Computed values

Q: What does r²SCAN give for Ni2Y6N (space group P2_1/c, monoclinic)?
A: The modulus of rigidity is 27.5 GPa, the Young's modulus is 72.5 GPa, the Poisson's coefficient ν is 0.32, the calculated density is 5.31 g/cm3, the bulk modulus of elasticity is 65.9 GPa and the A^U is 0.19.

Q: What does r²SCAN give for Zr2HfY3N6 (space group C2/m, monoclinic)?
A: The unscreened intraband plasma energy is 6.05 eV, the minimum unscreened plasma energy over polarizations is 5.86 eV, the lowest volume plasmon energy Ep is 2.43 eV, the above-plasmon transparency window width is 0.47 eV, the plasmonic figure of merit −ε′/ε″ at 633 nm is 3.8 and the total solar absorptance of an opaque surface is 30 %.